## GaAs (F-43m) with B on 3.12% of the Ga sites (6.9×10²⁰ cm⁻³), periodic array of neutral dopants, at the undoped r2SCAN lattice, no spin-orbit coupling
TASK on r²SCAN geometries results
remark: not checked against measurements
root-mean-square matrix element for electron scattering by dopants, multiplied by the cell volume, at wavevector transfer 0.96 Å⁻¹ and 0.42 eV from the band edge: 100 eV Å³

## InAs (F-43m) with Zr replacing 3.12% of the In atoms (5.6×10²⁰ cm⁻³), periodic array of neutral dopants, at the undoped r2SCAN+rVV10 lattice, site symmetry 222, no spin-orbit coupling
LAK on r²SCAN geometries results
remark: not checked against measurements; another form is close in energy, and other methods may prefer it; dopant states pin the Fermi level, so the carrier count is an estimate
root-mean-square matrix element for electron scattering by dopants, multiplied by the cell volume, at wavevector transfer 0.90 Å⁻¹ and 1.27 eV from the band edge: 120 eV Å³